Crystal	Space group	Case	Method	Remark	Result
Li2PdF3Br	Amm2	-	hybrid DFT (HSE06)	doubtful: a missing or small moment may come from starting with too little spin, or none	calculated electronic band gap 0.00 eV
orthorhombic Ti3CoIr2Al6	Cmmm	at 15 GPa	DFT (PBEsol)	-	softest optical mode frequency at q = 0 (negative if unstable) 119.0 cm^-1
antiperovskite La3InO	-	at 0.5 GPa	MACE-MPA-0 (machine-learned potential)	-	average volume per atom 25.8 Å³ per atom
orthorhombic ZrSi3C4	Amm2	-	DFT (r2SCAN)	-	average volume per atom 11.8 Å³ per atom
orthorhombic Hf2CN	Pmma	-	HSEsol	-	calculated electronic band gap 0.00 eV
rhombohedral BaAl2TiO6	R-3	-	rigid-ion Morse (force field)	-	elastic tensor component C44 19.51 GPa; Hill-averaged Poisson ratio 0.305; longitudinal acoustic velocity (polycrystalline average) 6.186 km s⁻¹; aggregate shear-wave velocity V_S 3.274 km s⁻¹; Debye temperature from elastic constants 455.2 K
CsI2	C2/m	+2% biaxial strain in the (100) plane	DD-r²SCANH	-	calculated minimum direct band gap 3.354 eV
trigonal Zr2S3Se	P3m1	-	rev-vdW-DF2	-	density 4.300 g/cm^3; mean nearest-neighbour distance 2.606 Å; unit cell dimension a 3.589 Å; c-axis lattice parameter 12.38 Å; ⟨d_NN⟩ (Zr site, 6-fold coordination) 2.618 Å